First-principles data

adsorbed titanium cluster of 2 atoms on the clean W-terminated WC(0001) surface, lowest flat-lying form
functional: r2SCAN+rVV10
shortest Ti-Ti distance within the cluster: 3.11 Å
shortest distance to a surface W atom: 2.57 Å
net Bader charge on the cluster: 1.41 e
net Hirshfeld spin moment on the cluster: 3.1 μB
adhesion energy against the free cluster frozen in this shape (positive if bound): 8.25 eV

Ti_3 cluster on the clean GaAs(110) surface, lowest form found, including any reaction with the surface
functional: r2SCAN+rVV10
remark: an atom lies within the surface; it reacts with the surface, and a lower structure may well be missing
shortest Ti-Ti distance within the cluster: 2.65 Å
shortest distance to a surface As atom: 2.45 Å
net Bader charge on the cluster: 3.73 e
net Hirshfeld spin moment on the cluster: 1.8 μB
adhesion energy against the free cluster frozen in this shape (positive if bound): 10.59 eV

Ti4 cluster on Cu(111), lowest heaped or upright form
functional: r2SCAN+rVV10
shortest Ti-Ti distance within the cluster: 2.54 Å
shortest distance to a surface Cu atom: 2.47 Å
net Bader charge on the cluster: 1.98 e
net Hirshfeld spin moment on the cluster: 3.3 μB
adhesion energy against the free cluster frozen in this shape (positive if bound): 7.84 eV

Ti_6 cluster on the clean ZrN(100) surface, lowest heaped or upright form
functional: r2SCAN+rVV10
shortest Ti-Ti distance within the cluster: 2.42 Å
shortest distance to a surface N atom: 1.98 Å
net Bader charge on the cluster: 1.43 e
net Hirshfeld spin moment on the cluster: 2.7 μB
adhesion energy against the free cluster frozen in this shape (positive if bound): 14.72 eV